Simulation summary

Task: estimate the GGA-PBEsol result for the (100) surface plane of tetragonal AgCuIn4 (I422) (thickness t = 6.8 Å).
Answer: E_vac − EF 4.18 eV

Task: estimate the GGA-PBEsol result for orthorhombic FeNbO4 (Cmmm).
Answer: maximum local spin moment 3.865 Bohr magnetons

Task: estimate the r²SCAN result for the (0001) surface plane of C40 CrSi2 (P6222) (thickness t = 4.2 Å) (remark: doubtful: it includes the strain energy of another functional's geometry).
Answer: surface energy 2.09 J/m2

Task: estimate the PET-OMAD-S (machine-learned potential) result for cubic RuIr3 (Pm-3m).
Answer: cell volume per atom 13.9 Å3/atom

Task: estimate the r²SCAN result for the (110) surface plane of tetragonal LaC2 (I4/mmm) (thickness t = 11.0 Å).
Answer: surface energy 0.66 J/m2

Task: estimate the GGA-PBE result for the (100) surface plane of tetragonal TiNbO4 (I-4m2) (thickness t = 7.9 Å).
Answer: net magnetization 0.00 Bohr magnetons per atom

Task: estimate the LDA result for a neutral Sc vacancy in ScAlN2 (C2/m) (32-atom cell, from the pure elements) (remark: doubtful: it includes the strain energy of another functional's geometry).
Answer: E_f 9.68 eV

Task: estimate the GGA-PBE result for the (100) surface of In3Ga2As4Sb (Imm2) (8.5 Å film).
Answer: computed minimum direct energy gap 0.741 eV

Q: What does GGA-PBEsol give for rhombohedral Ge2SiN4 (R3m)?
A: The E_form is -0.41 eV/atom.

Q: What does optB88-vdW give for cubic Si4GeC3 (P-43m) (remark: doubtful)?
A: The electronic DOS in a window of about ±0.4 eV centered on the Fermi energy is 0.099 states/eV per atom.

Task: estimate the PBE+D3(BJ) result for V_{Sn}^× in trigonal ZrSnSe4 (P-3m1) (24-atom simulation cell, with respect to the elemental phases).
Answer: E_f 3.06 eV

Q: What does SCAN give for V_{Sb}^× in tetragonal ordered InAs0.5Sb0.5 (P-4m2) (32-atom simulation cell, with respect to the elemental phases) (remark: doubtful: it includes the strain energy of another functional's geometry)?
A: The E_f is 2.21 eV.

Q: What does optB88-vdW give for trigonal Cs2CoNiCl6 (P-3m1)?
A: The net magnetization is 0.50 Bohr magnetons per atom.

Task: estimate the rev-vdW-DF2 result for a sheet of BN (Fmm2) (4 layers).
Answer: computed band gap Eg 3.68 eV
In experiments on BN (hexagonal, P63/mmc), the band gap is 5.9 eV (monolayer, 298 K, approximate value).

Task: estimate the r²SCAN result for V_{Si}^× (next to 1 Mo, 3 Nb, 9 Si and 1 Ti) in orthorhombic TiNb2MoSi8 (C222) (24-atom simulation cell, with respect to the elemental phases).
Answer: E_f 1.71 eV

Q: What does GFN1-xTB (tight binding) give for orthorhombic ordered Al0.75Ga0.25P0.75As0.25 (Amm2)?
A: The energy relative to the composition-weighted average of Ga4P3As and Al4P3As in their Amm2 forms is -31.80 meV atom⁻¹.

Task: estimate the GGA-PBE result for rhombohedral Ag2TaSbO6 (R-3).
Answer: cell volume per atom 12.3 Å3/atom

Task: estimate the LDA result for cubic ScGa2 (Fd-3m).
Answer: electronic DOS in a window of about ±0.4 eV centered on the Fermi energy 0.468 states/eV per atom

Q: What does vdW-DF-cx give for an atomically thin sheet of rhombohedral PbBrI (R3m) (3-layer-thick film)?
A: The energy of cleavage is 0.26 J/m2.

Task: estimate the GGA-PBE result for cubic Ta3Ti (Fm-3m).
Answer: electronic DOS in a window of about ±0.2 eV centered on the Fermi energy 1.750 states/eV per atom and Fermi-surface average of vF 4.170 10⁵ m/s

Q: What does GGA-PBE give for Li_{Pd} (next to 5 Pd and 5 Ti) in tetragonal Ti3Pd5 (P4/mmm) (on 1 of 20 sublattice sites)?
A: The substitution energy E_sub is 0.63 eV.

Q: What does r²SCAN give for an atomically thin sheet of ordered Sn1.5Ge1.5H?
A: The electronic DOS in a window of about ±0.2 eV centered on the Fermi energy is 0.049 states/eV per atom.

Task: estimate the GGA-PBEsol result for a neutral Ga vacancy (site 1 of 6) in Ga3As2Sb (Cm) (36-atom cell, from the pure elements) (remark: doubtful).
Answer: E_f 2.72 eV

Q: What does LDA+U give for an atomically thin sheet of orthorhombic H2CrO2 (Cmc21) (2-layer-thick film) (remark: not the ground state)?
A: The maximum local spin moment is 3.729 Bohr magnetons.

Task: estimate the revPBE result for orthorhombic HfVO4 (Cmmm).
Answer: net magnetization 0.17 Bohr magnetons per atom

Q: What does GGA-PBE give for InAl6 (C2/m)?
A: The computed band gap Eg is 0.00 eV.

Q: What does PET-OMat-S (machine-learned potential) give for the (11-20) surface of Ga3AlP2As2 (R3m) (7.9 Å film)?
A: The surface energy is 0.66 J/m2.

Q: What does PET-MAD-S 1.6 (machine-learned potential) give for the (11-20) surface of TaCu (P-6m2) (9.8 Å film)?
A: The surface energy is 1.88 J/m2.

Q: What does MACE-MPA-0 (machine-learned potential) give for Sc_{Ti}^× in rhombohedral ScTiH4 (R-3m) (24-atom simulation cell, with respect to the elemental phases)?
A: The E_f is -0.53 eV.

Q: What does GGA-PBEsol give for the (001) surface plane of orthorhombic ZrSi2 (Fddd) (thickness t = 8.9 Å)?
A: The mean nearest-neighbour distance is 2.542 Å, the slab thickness between the outermost nuclei is 6.673 Å and the smallest interatomic separation is 2.473 Å.

Q: What does PBEsol+D3(BJ) give for a thin (010)-oriented layer of KO3Cl (about 11 Å thick, with selenium in place of the outermost oxygen)?
A: The CBM depth below vacuum is 3.58 eV.

Q: What does HSE06@PBE give for the (11-20) surface plane of trigonal ordered Al0.5Ga0.5P (P3m1) (thickness t = 3.9 Å)?
A: The CBM depth below vacuum is 3.48 eV.